crystal, symmetry, case, functional, remark, result
GaInO4Zn, R3m, "substitutional scandium impurity at the gallium site (Sc_Ga), single-mode relaxation time approximation, ordered lattice, neutral defects, n_def = 1e20 cm⁻³, T = 300 K", r²SCAN + T-matrix and Boltzmann transport, "this method missed its lab check; the real, disordered material conducts heat much less well", upper cutoff frequency for 50% of the cumulative phonon thermal conductivity 1.7 THz; phonon MFP at 50% thermal conductivity accumulation 170 nm
Co_6 cluster supported on a WS2 monolayer, -, before reaction with the surface, rev-vdW-DF2, the same calculation in r2SCAN+rVV10 missed its lab check; rests on an intact structure that is metastable against reacting with the surface, energy of the heaped or upright form less the flat-lying form -1.90 eV